Task: estimate the r2SCAN on HSE06 geometries result for the Sr_Zr–Ge_Zr complex in monoclinic ZrO2 (space group P21/c) (charge -1, spin 1/2, about C1 symmetry, nucleus: Zr with 7 O at 2.00 to 2.36 Å, 2.15 Å from the atom with the most spin) (remark: this charge is never the stable one).
Answer: ⁹¹Zr quadrupole coupling constant C_Q -42.9 MHz and spin density integrated over the atom's Voronoi cell -0.015 electrons